Simulation summary

Crystal & Space group & Case & Theory & Remark & Result \\
\hline
pristine RuAl(110) & - & C atom (bonded to H, 2 C and Ru; one of 3 alike) of intact adsorbed (2,4-dimethylpentadienyl)(ethylcyclopentadienyl)ruthenium, adsorbate coverage of 1.00 per nm² & RPBE ΔSCF on r2SCAN+rVV10 geometries & not checked against measurements; partly dissociated, with a bond stretched by over 18% & core-level C 1s binding-energy shift (relative to C bonded to H, 2 C and Ru in gaseous Ru(EtCp)(dmpd), a mean over 3 such atoms, after adding the adsorbate-free surface's work function) -0.59 eV \\
third transition state in the aqueous cleavage of the In-O bond of [In(OH)3-OSi(OH)3]⁻ (a cluster model of a silicate of In) by HF2⁻ & - & 3 further explicit waters, etchant at 1 mol/L, a path on which the metal first binds the new group; at this point: In-O breaks and 2 H transfers & ωB97M-V/SMD//B3LYP-D4 & continuum solvation is poor at so high a charge & Wiberg bond index (WBI) for the In-O bond to the departing group 0.20; central In atomic charge (IAO) 1.55 e; intrinsic atomic orbital (IAO) charge of the departing oxygen -0.95 e \\
clean Ge(100)-p(2×2) surface with asymmetric dimers & - & C atom (bonded to O and 2 Co) of intact adsorbed dicobalt hexacarbonyl tert-butylacetylene, adsorbate coverage of 0.78 per nm² & PBEsol ΔSCF on r2SCAN+rVV10 geometries & its lab check passed, but had no case like this; partly dissociated, with a bond stretched by over 18%; less sure, as electrons probably drifted into a level that the hole pulls down & binding energy E_b of the carbon 1s level with respect to the vacuum level of the surface without adsorbates (calibrated to one measured line) 291.38 eV \\
Al(CH3)2Cl adsorbed on the Cl-precovered (6.6 nm⁻²), Al/Co-terminated CoAl(110) surface & - & simulation cell of 0.91 nm² in the surface plane & r2SCAN+rVV10//rev-vdW-DF2 & the same calculation in rev-vdW-DF2 missed its lab check on clean surfaces; the energy of spin polarization is rev-vdW-DF2's; an adsorbed state may be short-lived; it may split as it lands; the slab's lower magnetic state isn't used; it binds differently on the clean surface & adsorption energy difference from the bare surface (positive if weaker) 1.23 eV \\
amorphous In-Ga-Zn-O (In:Ga:Zn = 1:2:1) & - & Ga atom (bonded to 5 O at 1.83 to 2.15 Å), pristine, quenched model 7 & LAK on r2SCAN geometries & such values missed their lab check; a learned potential made the glass & ⁷¹Ga QCC (C_Q) -22.3 MHz \\
Ti(N(CH3)2)3Cp adsorbed on Si-terminated C54-TiSi2(111) precovered with 3.3 N(CH3)2 per nm² & - & simulation cell of 1.82 nm² in the surface plane & r2SCAN+rVV10//rev-vdW-DF2 & the same calculation in rev-vdW-DF2 missed its lab check on clean surfaces & formation energy E_f with respect to Ti(N(CH3)2)3Cp(g) -0.76 eV \\
solid Co(hfac)2(H2O)2 & - & crystalline molecular solid, C2/c symmetry, primitive-cell Z = 2 & PBE0-D4//rev-vdW-DF2 & the same calculation in rev-vdW-DF2 missed its lab check on differences between like compounds; melting and decomposition are ignored; this method overstates metal-organics' vapor pressures, on average over tenfold; the crystal has an imaginary mode; a very soft mode may overstate the entropy and pressure & log10(p_vap/Pa) at 25 °C -6.1; log10(p_vap/Pa) at 125 °C 0.7; log10(p_vap/Pa) at 175 °C 2.9; log10(p_vap/Pa) at 225 °C 4.7; solid–vapour equilibrium temperature at 1 Torr 429 K \\
Mo3Al & Pm-3n & vacancy-mediated migration of Na, Mo-substitutional, in a pair with V_Mo, rich limits at Δμ_i = 0 or zero vacancy formation energy, whichever is reached first, without other compounds & PBEsol on r2SCAN geometries & the same calculation in r2SCAN missed its lab check; an upper bound; diffusion in real samples may be far faster & Q with thermal equilibrium vacancies (Mo-rich limit) 5.86 eV; Q with thermal equilibrium vacancies (Al-rich limit) 5.54 eV \\